DFT results

Within r2SCAN, Ba2SnGeO6 (No. 166) is found to have a density of 6.85 g/cm³, an energy above competing phases of 37 meV/atom and a cohesive energy of 5.27 eV/atom.